Calculated properties

Compound, Space group, Theory, Remark, Result
CaIn7N2 (calcium indium nitride), P-3m1, r2SCAN+rVV10, -, net magnetization 0.00 μB per atom
K3Sc2V3O12, Ia-3d, PBEsol, without LO-TO splitting, highest optical phonon frequency at Γ 918 cm^-1